{"compound": "trigonal YScGaN3", "space_group": "P3m1, #156", "method": "PBE", "static k value": 57.9}
{"compound": "beta-P4S5", "system": "[100], [010] shear strain component = +1.8%", "method": "rev-vdW-DF2", "E_strained − E_unstrained [meV/atom]": 0.253, "shear stress component [GPa]": 0.199}
{"compound": "hexagonal Ni7Al2Ge2", "space_group": "P-6m2, #187", "system": "-0.75% equibiaxial strain in (0001)", "method": "PBEsol", "strain perpendicular to the (0001) plane [%]": 0.366}
{"compound": "rhombohedral ordered Cd0.5Zn0.5Te", "space_group": "R3m, #160", "method": "PBE", "mean atomic volume [Å3/atom]": 32.9}